We ran MACE-MPA-0 (machine-learned potential) on Sc2In (space group P63/mmc) (-0.5% biaxial strain in the (11-20) plane) and found that its atomic volume is 23.2 Å³ per atom. When Cs₂AuSbCl₆ (space group P4/mmm) is calculated with DFT (PBEsol), the atomic volume is 30.2 Å³ per atom. When LaSc₂S₄Cl (space group P4/mmm) is calculated with DFT (PBE), the atomic volume is 28.9 Å³ per atom. We ran SevenNet-l3i5+D3(BJ) (machine-learned potential) on WSTe (space group P-3m1) (P-3m1 order with 10% unlike pairs) and found that its atomic volume is 20.9 Å³ per atom. We ran PET-OMAD-S (machine-learned potential) on YSc₆InN₈ (space group Cmmm) (under biaxial strain of +1.5% in the (001) plane) and found that its atomic volume is 12.0 Å³ per atom. We ran DFT (PBEsol) on Sc₂InAl₂N₅ (space group C2/m) and found that its atomic volume is 10.4 Å³ per atom. When Pb₄Zr₂Sb₂O₁₃ (space group Imm2) is calculated with DFT (PBEsol), the atomic volume is 14.5 Å³ per atom. We ran DFT (PBE) on HgCdTe2 (space group Ima2) and found that its atomic volume is 36.3 Å³ per atom. When ZrTiO₄ (space group P4̄m2) (at 20 GPa) is calculated with rigid-ion Morse (force field) (remark: doubtful), the atomic volume is 9.9 Å³ per atom. When Ge2SbPO (space group Cm) (-1.5% biaxial strain in the (100) plane) is calculated with PET-OMat-S (machine-learned potential), the atomic volume is 23.2 Å³ per atom. When Re2MoO9 (space group I4/mmm) (I4/mmm order with 56% unlike pairs) is calculated with DFT (LDA), the atomic volume is 13.1 Å³ per atom. We ran MACE-MPA-0 (machine-learned potential) on KBiAlTaO₆ (space group P4mm) and found that its atomic volume is 12.3 Å³ per atom. When Sc2AlBiO6 (space group R3) is calculated with MACE-MPA-0 (machine-learned potential), the atomic volume is 12.3 Å³ per atom. We ran MACE-MPA-0 (machine-learned potential) on RuNiSi₂ (space group P2₁) and found that its atomic volume is 12.2 Å³ per atom. We ran DFT (PBE) on Zr₃P₂S₃ (space group P6̄2m) (ε_[0001] = -0.5%, uniaxial) and found that its atomic volume is 19.9 Å³ per atom. We ran PET-OMAD-S+D3(BJ) (machine-learned potential) on WSSe (space group Cm) and found that its atomic volume is 17.7 Å³ per atom.